According to RPBE, a (10-12)-oriented Mg<sub>2</sub>Cu<sub>3</sub>Ge surface (P6<sub>3</sub>/mmc) has an adsorption energy of atomic chlorine at the GGA-RPBE level of -1.67 eV, a ΔE_OH* (RPBE) of -0.94 eV and a RPBE adsorption energy difference ΔE_Cl − ΔE_OH of -0.73 eV.